Computed values

Crystal; Space group; Method; Remark; Formation energy [eV/atom]
Ba₂PtCuZn₆; R3̄m; LDA; -; -0.2
ZrNbSe₄; P2/m; HSE06+D3(BJ); doubtful: it includes the strain energy of another functional's geometry; -1.2
SnGe₂S₃; P2₁/m; MACE-MPA-0 (machine-learned potential); doubtful: it relaxed to a cell whose proportions differ from the given one's by over 8%; -0.3
ordered InTe₀.₅Se₀.₅; Cm; r²SCAN+D4; -; -0.5
ordered Mg₂.₅Zn₀.₅Ag₂; P4/mmm; HSE06; doubtful: it includes the strain energy of another functional's geometry; -0.2
ordered Cd₀.₂₅Zn₀.₅Hg₀.₂₅S₀.₇₅Se₀.₂₅; P1; r²SCAN; doubtful: it includes the strain energy of another functional's geometry; -0.7
ordered Mg₀.₅Zn₀.₅Te₀.₃₇₅Se₀.₆₂₅; P1; HSE06; -; -1.0
Ti₂VSn; P4/mmm; r²SCAN; doubtful: it includes the strain energy of another functional's geometry; -0.2
Zr₂MoGe₂; P4/mbm; PBEsol; -; -0.8
Hf₆MnP₂; P6̄2m; r²SCAN; doubtful: it includes the strain energy of another functional's geometry; -0.7
TiCuNi₄; R3m; r²SCAN; -; -0.2
Ca₃Ni₄Si₄N₃; I4/mmm; r²SCAN; -; -0.9